BaHg3Sc2Os2O12 (space group Pn-3, #201) by r2SCAN+rVV10, by a search for non-collinear orders → net magnetisation with non-collinear spins allowed 0.00 μB per formula unit
Fe3PS6 (space group Cm, #8) by r2SCAN+rVV10, by a search for non-collinear orders → net magnetisation with non-collinear spins allowed 0.00 μB per formula unit